2H-barium nickelate (11-20) (P63/mmc), 8.4 Å film by optB88-vdW (remark: doubtful: it includes the strain energy of another functional's geometry) → E_surf 1.28 J m-2
NbRh5 (100) (Cmmm), 5.7 Å film by PET-OMAD-S (machine-learned potential) → E_surf 2.68 J m-2
palladium silicide (100) (P4/nmm), 3.7 Å film by LDA (remark: doubtful: it includes the strain energy of another functional's geometry) → E_surf 1.71 J m-2
Pb4CdS3Se2 (11-20) (R3m), 6.2 Å film by PBEsol (remark: doubtful: the cell's symmetry or starting geometry may have kept it from a lower structure) → E_surf 0.51 J m-2
mercury selenide (100) (Pmmn), 4.3 Å film by r2SCAN (remark: doubtful: it includes the strain energy of another functional's geometry) → E_surf 0.14 J m-2
Mn2Co3Al (010) (Cmmm), 17.8 Å film by PET-OMat-S (machine-learned potential) → E_surf 2.61 J m-2
full-Heusler TiRu2Si (110), 18.9 Å film by LDA (remark: doubtful: it includes the strain energy of another functional's geometry) → E_surf 2.90 J m-2
Hf4MoGe3 (101) (I4/mcm), 7.0 Å film by HSE06 (remark: doubtful: it includes the strain energy of another functional's geometry) → E_surf 1.97 J m-2
InAl2NAs2 (Cm), (010) surface, 3.7 Å film by HSE06 (remark: doubtful: it includes the strain energy of another functional's geometry) → E_surf 0.46 J m-2
YNiAu (P21/c), (001) surface, 13.7 Å film by PBEsol → E_surf 1.59 J m-2
In2AlAs3 (100) (C2), 18.9 Å film by r2SCAN+D3(BJ) → E_surf 0.83 J m-2
NbMo3 (110) (Fm-3m), 4.5 Å film by PBEsol → E_surf 2.95 J m-2
ordered AlP0.25As0.75 (11-20) (P3m1), 7.9 Å film by PET-OMat-S (machine-learned potential) → E_surf 0.65 J m-2
HgZnO2 (R-3m), (10-10) surface, 3.7 Å film by SevenNet-0 (machine-learned potential) → E_surf 0.84 J m-2
LaPt4CuGa2 (11-20) (R-3m), 10.6 Å film by HSE06 (remark: doubtful: it includes the strain energy of another functional's geometry) → E_surf 1.30 J m-2
Zr2CoSi2 (C2/m), (001) surface, 8.2 Å film by r2SCAN+rVV10 → E_surf 2.27 J m-2
PbSnS2 (10-10) (P-3m1), 8.3 Å film by PET-OMat-S (machine-learned potential) (remark: doubtful: the cells may differ in a second way, such as a distortion that only some of them made, so their differences needn't come from the stated change) → E_surf 0.31 J m-2
alpha-copper pyrovanadate (010), 5.1 Å film by r2SCAN+D3(BJ) (remark: not the ground state) → E_surf 0.64 J m-2
HfNi6Ge6 (10-11) (P6/mmm), 7.6 Å film by BEEF-vdW (remark: doubtful: it includes the strain energy of another functional's geometry) → E_surf 1.18 J m-2
La2CuZnSi2 (11-20) (P-6m2), 4.2 Å film by AM05 (remark: doubtful: it includes the strain energy of another functional's geometry) → E_surf 1.45 J m-2
CoAu2Zn5 (100) (I4/mmm), 9.8 Å film by HSE06 (remark: doubtful: it includes the strain energy of another functional's geometry) → E_surf 1.16 J m-2
LiNbOsSn (110) (F-43m), 8.9 Å film by vdW-DF3-opt1 (remark: doubtful: it includes the strain energy of another functional's geometry) → E_surf 2.15 J m-2
Ag2CuAl2 (10-11) (R-3m), 7.4 Å film by EAM (force field) → E_surf 1.18 J m-2
MgHf4In5 (P4/mmm), (101) surface, 6.1 Å film by PBEsol → E_surf 1.50 J m-2